Crystal	Space group	System	Method	Result
BaSr2Sn3O6	C2	-3.6% biaxial strain in the (001) plane, other dimensions held	r2SCAN	average nearest-neighbor distance 2.175 Å; minimum distance from O to its nearest neighbors 2.033 Å; maximum distance from O to its first-shell neighbors 2.515 Å
Mg1 O2 Zn1	P-3m1, #164	uniaxial ε_[11-20] = +2.4%, ε⊥ = 0	r2SCAN	average nearest-neighbor distance 2.115 Å; minimum distance from Mg to its nearest neighbors 2.102 Å; maximum distance from Mg to its first-shell neighbors 2.140 Å
Al4 Co1 Ni3	R3, #146	in the CoNi3Si4 lattice	PBE	average nearest-neighbor distance 2.348 Å; average nearest-neighbor distance at the 13-coordinate Al site 2.578 Å
Li2VSe2	P-4m2	+4.5% shear strain between [001] and [100]	PBEsol	average nearest-neighbor distance 2.522 Å; minimum distance from Se to its nearest neighbors 2.501 Å; maximum distance from Se to its first-shell neighbors 2.615 Å